Calculated properties

With HSE06 on a learned potential's paths, we obtain for vacancy-mediated F self-diffusion in rutile MgF₂ (P4₂/mnm) (ion charge: -1, path: the easiest) an Em of 0.74 eV.